## GeSi2O6 [C222], -0.5% biaxial strain in the (001) plane
rigid-ion Morse (force field) results
E(ε) − E(0): 0.303 meV per atom
mean in-plane stress σ_∥ (positive = tensile): -0.656 GPa

## Cd5SeTe4 [I-4], +4.5% uniaxial strain along [110]
bond-order (force field) results
E(ε) − E(0): 8.508 meV per atom
axial stress under uniaxial loading (tensile positive): 1.873 GPa

## ScInN2 [P3m1], -1% biaxial strain in the (0001) plane
r2SCAN results
E(ε) − E(0): 2.094 meV per atom
mean in-plane stress σ_∥ (positive = tensile): -2.284 GPa

## ordered In0.75Ga0.25Se0.75S0.25 [No. 156], -1% biaxial strain in the (0001) plane
MACE-MPA-0+D3(BJ) (machine-learned potential) results
E(ε) − E(0): 1.757 meV per atom
mean in-plane stress σ_∥ (positive = tensile): -1.021 GPa

## RuCo3Si4 [R3], +0.75% biaxial strain in the (0001) plane
CHGNet 0.3.0 (machine-learned potential) results
E(ε) − E(0): 0.957 meV per atom
mean in-plane stress σ_∥ (positive = tensile): 1.790 GPa

## ordered Ga0.5Al0.5N [No. 156], +3% biaxial strain in the (0001) plane, other dimensions held
PET-MAD-S 1.6 (machine-learned potential) results
E(ε) − E(0): 29.02 meV per atom
mean in-plane stress σ_∥ (positive = tensile): 13.35 GPa

## gold dioxide [No. 63], +3% biaxial strain in the (001) plane, other dimensions held
LDA results
remark: doubtful: it relaxed to a cell whose proportions differ from the given one's by over 8%
E(ε) − E(0): 19.35 meV per atom
mean in-plane stress σ_∥ (positive = tensile): 8.333 GPa

## ScHfFe4 [No. 216], -3% biaxial strain in the (110) plane
PBEsol results
remark: doubtful
E(ε) − E(0): 24.40 meV per atom

## TlScS2 [No. 194], +2% biaxial strain in the (0001) plane
PET-OMAD-S (machine-learned potential) results
E(ε) − E(0): 5.656 meV per atom
mean in-plane stress σ_∥ (positive = tensile): 1.972 GPa

## SrZrPt2Bi2 [No. 160], +0.75% biaxial strain in the (0001) plane
PET-MAD-S 1.6 (machine-learned potential) results
E(ε) − E(0): 1.241 meV per atom
mean in-plane stress σ_∥ (positive = tensile): 1.037 GPa

## BiTeI, sheet, -0.75% biaxial strain in its plane
r2SCAN results
E(ε) − E(0): 0.947 meV per atom
mean normal membrane stress (tension positive): -0.301 N/m

## rocksalt lanthanum arsenide [No. 225], -0.5% uniaxial strain along [111]
PBEsol results
E(ε) − E(0): 0.173 meV per atom
axial stress under uniaxial loading (tensile positive): -0.374 GPa

## ordered Hf0.25Ti0.75Si2 [No. 21], -1.2% biaxial strain in the (001) plane
PET-MAD-S 1.6 (machine-learned potential) results
E(ε) − E(0): 5.110 meV per atom
mean in-plane stress σ_∥ (positive = tensile): -4.862 GPa

## CsKNO8I [No. 119], +2.4% uniaxial strain along [110]
PBE results
E(ε) − E(0): 0.265 meV per atom
axial stress under uniaxial loading (tensile positive): 0.228 GPa

## Hf2V2CN3 [No. 12], +2% biaxial strain in the (100) plane
MACE-MPA-0 (machine-learned potential) results
E(ε) − E(0): 10.35 meV per atom
mean in-plane stress σ_∥ (positive = tensile): 7.713 GPa

## GeSi3 [P-4m2], +1.5% biaxial strain in the (100) plane
PBEsol results
E(ε) − E(0): 5.574 meV per atom
mean in-plane stress σ_∥ (positive = tensile): 2.830 GPa

## trigonal selenium, -3.6% biaxial strain in the (0001) plane
MACE-MPA-0+D3(BJ) (machine-learned potential) results
remark: doubtful: it relaxed to a cell whose proportions differ from the given one's by over 8%
E(ε) − E(0): 5.271 meV per atom
mean in-plane stress σ_∥ (positive = tensile): -0.805 GPa

## Zr2TiTaSi8 [P2], +2.25% shear strain between [100] and [010]
MACE-MPA-0 (machine-learned potential) results
E(ε) − E(0): 1.824 meV per atom
shearing stress (τ): 1.707 GPa

## KNbSe2 [No. 194], -3% biaxial strain in the (0001) plane, other dimensions held
PET-OMAD-S (machine-learned potential) results
E(ε) − E(0): 20.81 meV per atom
mean in-plane stress σ_∥ (positive = tensile): -5.274 GPa

## Ba3Ti2SnO9 [No. 65], +1% biaxial strain in the (001) plane
MACE-MPA-0 (machine-learned potential) results
E(ε) − E(0): 2.356 meV per atom
mean in-plane stress σ_∥ (positive = tensile): 2.719 GPa

## Sc2In3AlN6 [No. 6], -2% uniaxial strain along [100]
SevenNet-l3i5 (machine-learned potential) results
E(ε) − E(0): 3.628 meV per atom
axial stress under uniaxial loading (tensile positive): -4.908 GPa

## CuSn4 [No. 68], +2% biaxial strain in the (001) plane
LDA results
E(ε) − E(0): 7.048 meV per atom
mean in-plane stress σ_∥ (positive = tensile): 2.182 GPa

## manganese chromite [No. 109], +3% biaxial strain in the (100) plane
PBEsol results
remark: doubtful
E(ε) − E(0): 14.46 meV per atom

## vacancy-ordered double perovskite cesium hexaiodostannate, -2% uniaxial strain along [111]
WC results
E(ε) − E(0): 1.519 meV per atom
axial stress under uniaxial loading (tensile positive): -0.613 GPa